Formula, Symmetry, Case, Theory, Remark, Result
BaSrZn2Cl8 (barium strontium zinc chloride), I-4, -, LDA, -, hole effective mass (harmonic mean over directions) 1.557 mₑ
cobalt phosphoselenide, P21/c, -, r²SCAN, doubtful: the gap is so narrow that the bands may be inverted, hole effective mass (harmonic mean over directions) 0.349 mₑ
CH3Cl, P21/c, -, LDA, -, hole effective mass (harmonic mean over directions) 2.870 mₑ
TiNiGe half-Heusler, -, "+2.4% uniaxial deformation along [111], cell otherwise fixed", PBEsol, -, hole effective mass (harmonic mean over directions) 0.868 mₑ; strain energy 7.080 meV per atom; longitudinal stress in uniaxial tension (+) or compression (−) 6.555 GPa
ScPb2TaO6 (scandium lead tantalum oxide), P4/mmm, under 8 GPa, vdW-DF-cx, doubtful, hole effective mass (harmonic mean over directions) 0.461 mₑ
CdMnS2, Cm, "+1% biaxial strain in the (100) plane, other dimensions held", SCAN, doubtful, hole effective mass (harmonic mean over directions) 0.660 mₑ
CaCu2Te2 (calcium copper telluride), P-3m1, -, PBEsol, -, hole effective mass (harmonic mean over directions) 0.211 mₑ
Cs2PbHgCl6, Fm-3m, "-3.6% uniaxial strain along [111], other dimensions held", r²SCAN, -, hole effective mass (harmonic mean over directions) 0.460 mₑ; strain energy 6.290 meV per atom; longitudinal stress in uniaxial tension (+) or compression (−) -1.573 GPa